Simulation summary

DFT-PBEsol gives Cr3Ti4 (I4/mmm, No. 139) an energy of formation of 0.06 eV/atom.
DFT-r2SCAN predicts that CoSe8Zr4 (C2/m, No. 12) has an energy of formation of -1.42 eV/atom.
BEEF-vdW predicts that CaCd2SSe2 (Imm2, No. 44) has an energy of formation of -1.05 eV/atom.
rSCAN gives BaGePRu2 (I4mm, No. 107) (remark: doubtful: it includes the strain energy of another functional's geometry) an energy of formation of -0.78 eV/atom.
r2SCAN+rVV10 gives AgAu2In2Pt (R3m, No. 160) (remark: doubtful: it includes the strain energy of another functional's geometry) an energy of formation of -0.10 eV/atom.
DFT-r2SCAN predicts that ordered PbS0.5Se0.25Te0.25 (R3m, No. 160) has an energy of formation of -0.62 eV/atom.
WC predicts that Al2AsGaP2 (I4mm, No. 107) (remark: doubtful: it includes the strain energy of another functional's geometry) has an energy of formation of -0.23 eV/atom.
DFT-PBEsol predicts that Si2Ti (P6422, No. 181) has an energy of formation of -0.65 eV/atom. Measurements on Si2Ti (orthorhombic, Fddd) find a formation enthalpy of -42.9 kcal/mol, or -0.62 eV/atom.